Calculated properties

Q³ α-cristobalite SiO2(101) surface (4.9 SiOH nm⁻²), band of the O-H stretch of OH bonded to Hf and Si (one mode per cell) at the reacting site before the step O-Hf(OMe)3* → O-HfH(OMe)2* + H2C=O (earlier: Hf(OMe)4 monomer binds at O-H and loses OMe as MeOH), 1.6 nm² surface cell; r²SCAN+rVV10 (remark: not checked against measurements); surface-normal component of the infrared intensity per cell 15 km/mol